Calculated properties

Task: estimate the DFT-r2SCAN result for Sn at the In position (Sn_In) (site 1 of 4) in In₄Al₃As₆Sb in No. 8 (substituted fraction x = 1/12) (remark: doubtful).
Answer: substitution energy 1.39 eV

Q: What does DFT-r2SCAN give for the (001) surface of BiGaO3 in Pcca (14.9 Å film)?
A: The γ_surf is 1.42 J m-2.

Q: What does DFT-PBEsol give for a neutral vacancy on the Si sublattice (V_Si) (site 9 of 9) in ordered Ge₀.₅Si₄.₅C in No. 25 (48-atom supercell)?
A: The mean density of states in a window of roughly ±0.4 eV centred on EF is 0.111 states/eV per atom.

Q: What does DFT-r2SCAN give for the (110) surface of TiTe₄ (titanium telluride) in No. 124 (13.7-Å-thick slab)?
A: The average nearest-neighbor distance is 2.825 Å, the slab thickness d between the centres of the outermost atoms is 13.29 Å and the smallest interatomic separation is 2.689 Å.

Q: What does DFT-HSE06 give for K2AgAs in Cmcm?
A: The calculated largest gap near EF is 1.827 eV and the calculated HOMO-LUMO energy gap ΔEHL is 1.827 eV.

Q: What does DFT-r2SCAN give for the (110) surface of BaSrPt intermetallic in No. 216 (5.3-Å-thick slab)?
A: The work function φ is 2.39 eV.

Task: estimate the DFT (LDA) result for the (11-20) surface of PbSnTe2 in R-3m (11.2 Å film).
Answer: E_vac − E_CBM 4.59 eV

Q: What does r2SCAN+D3(BJ) give for a sheet of AgSCO3F3 in R-3 (2 layers)?
A: The E_vac − E_CBM is 3.75 eV.

Task: estimate the DFT-HSE06 result for a neutral B interstitial in RuIr6Ga in P4/mmm (32-atom cell).
Answer: mean density of states in a window of roughly ±0.4 eV centred on EF 0.422 states/eV per atom

Task: estimate the r2SCAN-L result for the (112̄0) surface of Ru₂RhCoAl₄ intermetallic in No. 160 (6.2-Å-thick slab) (remark: doubtful: it includes the strain energy of another functional's geometry).
Answer: γ_surf 2.24 J m-2

Task: estimate the DFT-r2SCAN result for Ba3SrSe3Te in Pmmm.
Answer: calculated band-gap energy 2.17 eV

Task: estimate the DFT-HSE06 result for the (100) surface of Ca₃Ag₂F₈ (calcium silver fluoride) in No. 10 (20.0-Å-thick slab).
Answer: average nearest-neighbor distance 2.272 Å, slab thickness d between the centres of the outermost atoms 18.50 Å and smallest interatomic separation 2.234 Å

Task: estimate the HISS+SOC result for Hf₃TaS₂Te₆ in No. 10.
Answer: calculated band-gap energy 0.00 eV

Task: estimate the MACE-MPA-0 (machine-learned potential) result for Fe₅Co₂ intermetallic in No. 166.
Answer: formation energy per atom -0.04 eV per atom

Task: estimate the DFT (LDA) result for Br at the S position (Br_S) in Y₄PSe₂S in No. 10 (substituted fraction x = 1/4) (remark: doubtful: it includes the strain energy of another functional's geometry).
Answer: substitution energy 2.08 eV

Task: estimate the HISS+SOC result for a K₂NaSbO₄(100) slab in No. 82 (9.2-Å-thick slab).
Answer: E_vac − E_CBM 2.68 eV